Computed values

[r²SCAN] low-density amorphous InGaZnO₄ (5.24 g/cm³), H atom (neighbours Zn at 1.56 Å (which has 2 O), Zn at 1.99 Å (4 O); nearest O at 2.50 and 2.64 Å) at an O vacancy with one H 2.5 Å away (charge 0; as H on metal; the missing O was bonded to 1 Ga and 2 Zn; the metals nearest to the vacant site are Ga at 1.7 Å, Zn at 1.8 Å, Zn at 2.2 Å, Ga at 3.5 Å and Zn at 3.6 Å) (remark: a learned potential made the glass; this form is never the stable one in HSE06): s-projected atomic spin population (PAW sphere) = 0.019 electrons